Calculated properties

Task: estimate the transition-state theory on r2SCAN+rVV10 result for the reaction Ru(tmm)(CO)3 → Ru(tmm)(CO)2* + CO (Ru(tmm)(CO)3 = tricarbonyl(trimethylenemethane)ruthenium) at a full inhibitor layer of methanesulfonic acid (bound by MeSO3H + OH* → CH3SO3* + H2O; 0.7 per nm²) on methylated amorphous SiO2 as a model for SiOCH, with 2.8 Si–CH3 nm⁻² and 1.4 OH nm⁻² (1.45 nm² slab cell, gas phase at 10 Pa) (remark: not checked against measurements; one patch of a glass that a learned potential made; the slab may have a lower form; with estimated vibrations).
Answer: log10 of net reaction events per site per second at 150 °C, disregarding competing reactions -17.3, log10 of net reaction events per site per second at 250 °C, disregarding competing reactions -14.2 and log10 of net reaction events per site per second at 350 °C, disregarding competing reactions -12.0

Task: estimate the r2SCAN ΔSCF on r2SCAN+rVV10 geometries result for an N atom (bonded to 2 C and Zr, and to Ru of the surface; one of 2 alike) of intact adsorbed Zr(NMe2)4 on pristine RuAl(110) (adsorbed at an areal density of 1.00/nm²) (remark: not checked against measurements).
Answer: ΔBE(N 1s) vs. N bonded to 2 C and Zr in Zr(NMe2)4(g), after adding the work function Φ of the adsorbate-free surface 0.34 eV, initial-state part of the N 1s shift (relative to N bonded to 2 C and Zr in gaseous Zr(NMe2)4, after adding the adsorbate-free surface's work function) 2.48 eV and final-state (screening) part of the N 1s shift (relative to N bonded to 2 C and Zr in gaseous Zr(NMe2)4, after adding the adsorbate-free surface's work function) -2.14 eV